adlayer of dmap on Ni(111), 1.32 nm² cell, dmap: 1-dimethylamino-2-propoxide by rev-vdW-DF2 => work function (3.0 per nm²) 3.23 eV, mean Bader charge per adsorbate (3.0 per nm²) -0.53 e, work function (3.8 per nm²) 3.23 eV, mean Bader charge per adsorbate (3.8 per nm²) -0.54 e